{"formula": "gaseous OsS3", "case": "name: osmium trisulfide", "xc": "binary-encounter-Bethe (BEB) theory on Hartree-Fock orbitals with an ωB97M-V threshold", "remark": "not checked against measurements; Hartree-Fock's electronic state may differ from DFT's", "total electron-impact ionization cross section at 70 eV [Å²]": 14.7, "total electron-impact ionization cross section at 100 eV [Å²]": 13.9, "total electron-impact ionization cross section at 200 eV [Å²]": 10.7, "total electron-impact ionization cross section at 500 eV [Å²]": 6.13, "total electron-impact ionization cross section at 1000 eV [Å²]": 3.68}
{"formula": "stack of monoclinic HfO2(001) between Ti3AlC(001) electrodes", "case": "interface index 2", "xc": "LAK", "remark": "one small model of the interface; the same calculation in HSE06 failed its lab check on electron barriers", "hole barrier from the Fermi level to the oxide's VBM [eV]": 4.10}
{"formula": "amorphous Si3N4 with 4.3 NH2 and 4.3 NH per nm²", "case": "reaction Ru(cymene)(chd) → Ru(cymene)* + chd (Ru(cymene)(chd) = (1,3-cyclohexadiene)(p-cymene)ruthenium), 1.16 nm² cell, gas at 10 Pa", "xc": "transition-state theory on optB88-vdW//r²SCAN+rVV10", "remark": "r2SCAN+rVV10 missed its lab check on sticking probabilities; a lower path may exist; its edge-sharing tetrahedra may be unusually reactive; one patch of a glass that a learned potential made; the slab has a lower form; with estimated vibrations", "log10 of the rate constant of the reaction from the adsorbed state in s⁻¹ (250 °C)": -12.7}
{"formula": "wurtzite zinc(II) oxide", "case": "Sb substituting for Zn, charge +2, spin 1/2, about C3v symmetry, nucleus: Zn with 4 O at 1.96 to 2.05 Å, 5.16 Å from the atom with the most spin", "xc": "PBEsol on HSE06 geometries", "remark": "this charge is never the stable one", "quadrupole coupling eQVzz/h of ⁶⁷Zn [MHz]": 12.5, "net spin on the atom (in its Voronoi cell) [electrons]": 0.003}
{"formula": "near-interface N-Si2 dangling bond in the Si2N2O/Si(001) system", "case": "3.2 Å from interface 2 on the amorphous Si2N2O side", "xc": "HISS", "remark": "one site in one model; one charge is only metastable; the same calculation in HSE06 missed its lab check", "transition level above valence band of Si (+1/0) [eV]": -0.98}
{"formula": "IrIn3", "sg": "Pnma", "case": "r²SCAN geometry, c < a < b setting", "xc": "r²SCAN + spin-orbit coupling", "ballistic conductance per area (across the (001) plane) [×10¹⁵ S/m²]": 0.315, "ballistic conductance per area (across the (100) plane) [×10¹⁵ S/m²]": 0.309, "ballistic conductance per area (across the (010) plane) [×10¹⁵ S/m²]": 0.311, "ballistic conductance per area (across the (110) plane) [×10¹⁵ S/m²]": 0.295, "ballistic conductance per area (across the (101) plane) [×10¹⁵ S/m²]": 0.302, "ballistic conductance per area (across the (011) plane) [×10¹⁵ S/m²]": 0.305}
{"formula": "gas-phase dissociative electron attachment e⁻ + MoEtCl3 → MoCl3⁻ + C2H5", "xc": "ωB97M-V//ωB97X-D3(BJ)", "remark": "not checked against measurements", "thermochemical threshold energy at 0 K [eV]": -0.39}
{"formula": "amorphous oxide with a metal composition of In:Ga:Zn = 4:1:1", "case": "O atom (bonded to 3 In and 1 Zn at 1.96 to 2.25 Å), pristine, quenched model 4", "xc": "HSE06 on r²SCAN geometries", "remark": "such values missed their lab check; a learned potential made the glass", "quadrupole coupling C_Q of ¹⁷O [MHz]": 4.72}